Computed values

According to PET-OMAD-S (machine-learned potential), a neutral copper antisite on the antimony site (Cu(Sb)) (site 1 of 2) in tetragonal Pd12CuSb3 (space group P4/mmm, No. 123) (32-atom supercell, elemental reference states) has an E_form of 1.23 eV.